Compound & Case & Theory & Remark & Core-level Si 2p binding-energy shift (relative to the same atom without the defect) [eV] & Initial-state part of the Si 2p shift (relative to the same atom without the defect) [eV] & Final-state (screening) part of the Si 2p shift (relative to the same atom without the defect) [eV] \\
\hline
(001) silicon with HfO$_2$ over an interlayer of SiO$_2$ & Si atom (bonded to 3 O at 1.66 to 1.69 Å and 1 Hf at 2.75 Å; 1.5 Å from the defect's centre; 0.9 Å into the amorphous SiO2 from the SiO2/HfO2 interface nearest the channel's upper face) at an O vacancy (charge 0; 0.5 Å into the amorphous SiO2 from the SiO2/HfO2 interface nearest the channel's upper face) in a stack & PBEsol ΔSCF on HSE06 geometries & atoms' shifts narrowly missed their lab check; one small model of the interface; the frozen core made Si's shifts 12% too large in test molecules & -1.72 & -1.20 & -0.52 \\